Calculated properties

## Zr atom dissolved interstitially in amorphous Ru50Ti50, relaxed from the largest voids, mean over sites
RPBE on r²SCAN geometries results
remark: not checked against measurements; a learned potential made the glass
solution energy relative to bulk Zr: 0.14 eV
E_sol(TS) of the lowest-barrier hop, ref. bulk Zr: 1.33 eV

## vanadium in Im-3m, interstitial Cl, most stable site, Cl next to 6 V, Cl taken from HCl with release of H2
PBEsol on rescaled r²SCAN geometries results
remark: not checked against measurements; run without spin, though r2SCAN would give the crystal moments
E_sol (no ZPE): 1.64 eV
dissolution energy with r2SCAN zero-point correction: 1.67 eV

## titanium disilicide in Cmcm, Ga replacing Ti
RPBE on r²SCAN geometries results
remark: not checked against measurements
solution energy of Ga relative to bulk Ga and bulk Ti: 4.34 eV

## tungsten carbide in P-6m2, In replacing W, rich limits set by the pure elements or spontaneous vacancies, ignoring other compounds
r2SCAN meta-GGA results
remark: not checked against measurements
heat of solution of bulk indium at the W-rich limit: 5.90 eV
heat of solution of bulk indium at the C-rich limit: 5.44 eV

## Zr in P63/mmc, C trapped at a vacancy, C next to 6 Zr, including the vacancy's formation, C taken from CH4 with release of H2
RPBE on rescaled r²SCAN geometries results
remark: not checked against measurements; a site further from the vacancy may bind it more
E_sol (no ZPE): 1.78 eV
dissolution energy with r2SCAN zero-point correction: 1.22 eV

## Co in P63/mmc, S trapped at a vacancy, ferromagnetic, S next to 12 Co, including the vacancy's formation, S taken from H2S with release of H2
PBEsol on rescaled RPBE geometries results
remark: not checked against measurements
E_sol (no ZPE): 0.42 eV
energy of solution E_sol corrected for zero-point vibrations using RPBE frequencies: 0.29 eV

## molybdenum mononitride in Pnma, interstitial vanadium
RPBE on r²SCAN geometries results
remark: not checked against measurements; the perfect host can distort, which makes this less sure
solution energy of V relative to bulk V: 4.60 eV

## Zr-atom interstitial in amorphous SiCN:H film material with hydrogen concentration of 39 at.%, charge 0, mean over cells' lowest sites
DD-PBE0 on r²SCAN geometries results
remark: not checked against measurements; the glass is a bond-switching model
solution energy relative to an isolated Zr atom: -5.39 eV

## TiAl3 in I4/mmm, interstitial S, most stable site, S next to 2 Ti and 4 Al, S taken from S2 gas
r²SCAN+rVV10 on rescaled r²SCAN geometries results
remark: not checked against measurements
E_sol (no ZPE): 1.25 eV
dissolution energy with r2SCAN zero-point correction: 1.30 eV

## Ti2AlC in P6_3/mmc, Mg replacing Al
optB86b-vdW on r²SCAN geometries results
remark: not checked against measurements
solution energy of Mg relative to bulk Mg and bulk Al: 1.24 eV

## Ca atom dissolved interstitially in amorphous La2O3, charge +2, Fermi level at mid-gap, mean over cells' lowest sites
HSE06 on r²SCAN geometries results
remark: not checked against measurements; a learned potential made the glass; the glass settled further in some cells
solution energy relative to an isolated Ca atom: -5.58 eV

## an extra Ir atom in amorphous SrTiO3, charge 0, mean over cells' lowest sites
DD-PBE0 on r²SCAN geometries results
remark: not checked against measurements; a learned potential made the glass
solution energy relative to an isolated Ir atom: -3.04 eV

## tantalum carbide in Fm-3m, interstitial I, most stable site, I takes a site of C and pushes that atom out, I next to 6 Ta and 12 C, host C displaced off the lattice sites, I taken from HI with release of H2
r²SCAN+rVV10 on rescaled r²SCAN geometries results
remark: not checked against measurements; the small cell strains the interstitial, raising its energy
E_sol (no ZPE): 14.13 eV
dissolution energy with r2SCAN zero-point correction: 14.16 eV

## GeSe2 with an amorphous structure, one He atom, at one cell's lowest site, centred 3.35 Å from the nearest atom of the undisturbed glass, closest contact He to Se 3.37 Å
r²SCAN on r²SCAN+rVV10 geometries results
remark: not checked against measurements; a learned potential made the glass
dissolution energy (referenced to the free gas, negative if favorable): 0.02 eV

## Ni2Al3 in P-3m1, Cu replacing Al, the lowest of the inequivalent sites
RPBE on r²SCAN geometries results
remark: not checked against measurements
solution energy of Cu relative to bulk Cu and bulk Al: 1.22 eV

## tantalum hemicarbide in P-3m1, Bi replacing Ta, rich limits set by the pure elements or spontaneous vacancies, ignoring other compounds
optB86b-vdW on r²SCAN geometries results
remark: not checked against measurements
heat of solution of bulk bismuth at the Ta-rich limit: 5.13 eV
heat of solution of bulk bismuth at the C-rich limit: 4.14 eV

## Ir atom dissolved interstitially in amorphous GeO2, charge +2, Fermi level at mid-gap, mean over cells' lowest sites
r2SCAN meta-GGA results
remark: not checked against measurements; a learned potential made the glass
solution energy relative to bulk Ir: 3.64 eV
solution energy relative to an isolated Ir atom: -3.47 eV

## Al3O3N with an amorphous structure, one triplet O2 molecule, at one cell's lowest site, centred 1.72 Å from the nearest atom of the undisturbed glass, closest contact O to Al 1.98 Å
r²SCAN on r²SCAN+rVV10 geometries results
remark: not checked against measurements; a learned potential made the glass; bonds of the glass change; the search can miss sites where the gas takes an electron or reacts; the gas is partly an ion, which semilocal DFT favours; some of the gas's spin passes to the glass
dissolution energy (referenced to the free gas, negative if favorable): 2.09 eV

## Ru atom dissolved interstitially in amorphous Sc2O3, charge +2, Fermi level at mid-gap, mean over cells' lowest sites
HSE06 on r²SCAN geometries results
remark: not checked against measurements; a learned potential made the glass; the glass settled further in some cells
solution energy relative to an isolated Ru atom: -3.28 eV

## purple plague in Fm-3m, Zn replacing Au
RPBE on r²SCAN geometries results
remark: not checked against measurements
solution energy of Zn relative to bulk Zn and bulk Au: 1.46 eV

## Nb4N3 in I4/mmm, La replacing Nb, the lowest of the inequivalent sites
RPBE on r²SCAN geometries results
remark: not checked against measurements
solution energy of La relative to bulk La and bulk Nb: 1.66 eV

## RhSi in Pnma, Br trapped at a vacancy of Si, Br next to 6 Rh and 4 Si, including the vacancy's formation, Br taken from Br2 gas, removed Si referred to the pure element
r2SCAN meta-GGA results
remark: not checked against measurements
E_sol (no ZPE): 3.36 eV
solution energy E_sol including zero-point energy: 3.38 eV

## extra Sn atom in hydrogenated amorphous silicon carbide (SiC:H) with 42% H, charge +2, Fermi level at mid-gap, mean over cells' lowest sites
r²SCAN+rVV10 on r²SCAN geometries results
remark: not checked against measurements; the glass is a bond-switching model
solution energy relative to bulk Sn: 4.57 eV
solution energy relative to an isolated Sn atom: 1.18 eV

## trimolybdenum silicide in Pm-3n, Sn replacing Si
PBEsol on r²SCAN geometries results
remark: not checked against measurements
solution energy of Sn relative to bulk Sn and bulk Si: 1.86 eV